Computed values

r2SCAN+rVV10 gives a surface Hf atom (bonded to 6 O, and to N of the adsorbate; 1.5 Å below the adsorbate-free surface's top heavy atom) beside the adsorbed product of the step O-H* + O-Hf(NMe2)3* → (O)2Hf(NMe2)2* + HNMe2 (earlier: Hf(NMe2)4 binds at O-H and loses NMe2 as HNMe2) on hydroxylated monoclinic HfO2(-111), with 2.3 terminal OH and 2.3 bridging OH per nm² (coverage 0.76 per nm²) (remark: the product may have lower forms) a shortest bond length Hf-O of 2.09 Å, a longest bond length Hf-O of 2.20 Å and a bond length Hf-N (to the adsorbate) of 2.32 Å.